First-principles data

TcSn7Cd8Cu16Te24Se8 in Cm; r2SCAN+rVV10; G-modulus 20 GPa; Young modulus 54 GPa
Pt5Ga3 in Cmmm, (221) surface; RPBE; O adsorption energy (RPBE) 0.99 eV; E_ads of CO (RPBE) -1.27 eV; RPBE adsorption energy of O relative to that of CO 2.26 eV
WRb2SiN4 in F-43m; r2SCAN; mass density 5.25 g/cm3; atomisation energy per atom 5.05 eV/atom
Ba3NaSiS3 in I-43m; r2SCAN; volume 31.2 Å³ per atom
Ba4IrO7 in P-1; HSE06; theoretical energy gap 2.19 eV
W-Ni-Pt compound WNiPt in C2/c; r2SCAN; enthalpy of formation -0.20 eV/atom
B4As3S4 in P-3, (10-12) surface; r2SCAN+rVV10; specific surface energy 0.48 J/m2
AlSr2O2N in Pnma; HSE06; enthalpy of formation -2.22 eV/atom
Ca3La5N7 (calcium lanthanum nitride) in R3m; r2SCAN; volume 18.9 Å³ per atom
ordered Ta0.5Nb0.5CuAl(010) in Amm2; r2SCAN; specific surface energy 2.24 J/m2
GaSiSe in R-3m; HSE06; theoretical smallest valence-to-conduction band separation at the same k-point 1.53 eV; theoretical band gap including spin-orbit coupling 1.51 eV
Hg8Cu16Si7PoTe32 in Cm; HSEsol; energy relative to the most stable decomposition products 25 meV/atom
Ni-Cd-Tl-Sn compound Ni6Cd2TlSn2 in R-3m; r2SCAN; volume 16.2 Å³ per atom
ordered CdTe0.875Se0.125 in F-43m, Cu interstitial defect (Cu(i)); r2SCAN+rVV10 (remark: in a cell of 16 atoms); change in cell volume induced by one extra copper atom 14.2 Å^3
Al4Ge3O12 in C2/m; r2SCAN; G-modulus 115 GPa; Young modulus 292 GPa
LiC6 (lithium carbide) in P6/mmm, (0001)-oriented surface; r2SCAN (remark: on (0001), next to C and Li); r2SCAN activation energy for H2 dissociation from the gas phase 0.46 eV; r²SCAN barrier height ΔE‡ for dissociating adsorbed H2 0.52 eV; energy of the H2 dissociation transition state with the r2SCAN functional 0.46 eV; energy of dissociatively adsorbed H2 with adjacent fragments, using the r²SCAN functional -0.84 eV
NaC4Bi2Se in P2/m; r2SCAN+rVV10; mass density 5.74 g/cm3; energy relative to the most stable decomposition products 91 meV/atom; atomisation energy per atom 5.18 eV/atom; electronic density of states at the Fermi level N(E_F) 0.06 per eV per atom
La-Os compound La4Os in I41/amd, (101)-oriented surface; r2SCAN (remark: on (101), C next to La, H to La and Os); r2SCAN activation energy for CH4 dissociation from the gas phase 0.72 eV; r²SCAN barrier height ΔE‡ for dissociating adsorbed CH4 0.85 eV; energy of the CH4 dissociation transition state with the r2SCAN functional 0.72 eV; energy of dissociatively adsorbed CH4 with adjacent fragments, using the r²SCAN functional -0.54 eV
Mn2ZrF8·6H2O in C2/c; r2SCAN+U+rVV10; mass density 2.93 g/cm3; energy relative to the most stable decomposition products -7 meV/atom
HoTe2 (holmium telluride) in Pnnm; HSE06 (remark: 4f levels left out); theoretical energy gap 0.72 eV
Th-Ru-Be compound ThRu2Be2 in Fddd, (133)-oriented surface; r2SCAN; work function φ 3.95 eV
Y6NiCuGe4 (yttrium nickel copper germanide) in P2/c; r2SCAN; maximum local magnetic moment 0.13 Bohr magnetons; magnetic polarization J 0.08 T; spin polarization ratio at the Fermi energy (absolute value) 26 %; E(lowest non-FM order) − E(FM) 8 meV per magnetic atom
LaPdSe (lanthanum palladium selenide) in P63/mmc; PBEsol; net magnetization 0.00 μ_B/atom
Zn2SnSiAs4 in I-42m; HSE06; theoretical smallest valence-to-conduction band separation at the same k-point 0.83 eV; theoretical band gap including spin-orbit coupling 0.67 eV